r²SCAN predicts that an In atom (with a share of the trapped electrons; neighbours O at 2.20 and 2.35 Å; nearest metal Zn at 3.32 Å; 3.19 Å from the defect) at interstitial H (charge -1; as a hydroxyl; nearest metals Ga at 2.5 Å, Zn at 2.5 Å, Ga at 2.9 Å, Zn at 2.9 Å and Zn at 3.2 Å) in amorphous InGaZnO4 of low density (4.75 g/cm³) (remark: a learned potential made the glass; metals trap two of the electrons, and in HSE06 such forms are almost never as stable as charge +1; includes a lasting rearrangement of the glass) has an additional s electron count in the atom's sphere compared with its defect-free value of 0.44.